Calculated properties

Task: estimate the r2SCAN result for Mn2Pt3Zn (P-3m1) (remark: not the ground state).
Answer: E_f -0.64 eV atom⁻¹

Task: estimate the r²SCAN+D3(BJ) result for Nb2 Pd3 S8 (#164).
Answer: E_f -0.74 eV atom⁻¹

Task: estimate the r²SCAN+D3(BJ) result for Hg4 Mg3 Se7 (#160) (R3m-ordered, unlike-pair fraction 29%).
Answer: E_f -0.75 eV atom⁻¹

Q: What does r2SCAN give for TiCo6Pt5 (Cmmm) (remark: doubtful)?
A: The E_f is -0.24 eV atom⁻¹.

Task: estimate the MACE-MPA-0 (machine-learned potential) result for Ag1 Au1 Sn8 (#21).
Answer: E_f -0.02 eV atom⁻¹

Task: estimate the RPA@r²SCAN result for B1 Pd3 Sc1 (#221) (remark: doubtful: it includes the strain energy of another functional's geometry).
Answer: E_f -0.54 eV atom⁻¹

Q: What does r²SCAN+rVV10 give for C6 Ge2 Si5 Sn3 (#156)?
A: The E_f is 0.33 eV atom⁻¹.

Q: What does OFR2 give for Ag1 Ga1 Zr1 (#194)?
A: The E_f is -0.33 eV atom⁻¹.

Task: estimate the r2SCAN result for Pb5SnS5Te (P3m1).
Answer: E_f -0.54 eV atom⁻¹

Task: estimate the HSE06 result for Cu3 V1 (#221).
Answer: E_f 0.05 eV atom⁻¹

Task: estimate the PBEsol result for Ag2 Ni1 Y3 (#123).
Answer: E_f -0.34 eV atom⁻¹

Q: What does PBEsol give for CaGa2SiO6 (Cc)?
A: The E_f is -2.51 eV atom⁻¹.

Task: estimate the MS-PBEl result for ZrPt2S6 (C2/m) (remark: doubtful: it includes the strain energy of another functional's geometry).
Answer: E_f -0.67 eV atom⁻¹

Q: What does RPA@r²SCAN give for S2 Ti1 V1 (#162)?
A: The E_f is -1.35 eV atom⁻¹.

Q: What does r2SCAN give for Bi1 N2 P1 Sr6 (#225)?
A: The E_f is -1.03 eV atom⁻¹.

Q: What does HSE06 give for Hf2 Nb1 O8 Y1 (#119)?
A: The E_f is -3.16 eV atom⁻¹.

Q: What does AM05 give for H6 K1 Mn1 Na1 (#131) (remark: doubtful: it includes the strain energy of another functional's geometry)?
A: The E_f is -0.08 eV atom⁻¹.

Q: What does r2SCAN give for Al3 As2 In1 Sb2 (#156)?
A: The E_f is -0.34 eV atom⁻¹.

Task: estimate the HSE06 result for Al3 Ir3 Ti2 (#166).
Answer: E_f -0.78 eV atom⁻¹

Q: What does PET-MAD-S 1.6 (machine-learned potential) give for B2 Ga1 Sb3 (#44)?
A: The E_f is 0.21 eV atom⁻¹.

Q: What does PBEsol give for Al3 Pu1 (#221)?
A: The E_f is -0.41 eV atom⁻¹.
In experiments on Al3 Pu1 (phase not stated), the formation enthalpy is -180.8 kJ/mol, or -0.4685 eV/atom.

Q: What does SOGGA give for Au5 Fe1 Pt1 Ru1 (#25)?
A: The E_f is 0.19 eV atom⁻¹.

Task: estimate the r²SCAN+rVV10 result for Hf6 Ni1 Pt1 (#200).
Answer: E_f -0.28 eV atom⁻¹

Q: What does r²SCAN-L give for Ag3 Pt2 Ti3 (#166) (remark: doubtful: it includes the strain energy of another functional's geometry)?
A: The E_f is -0.17 eV atom⁻¹.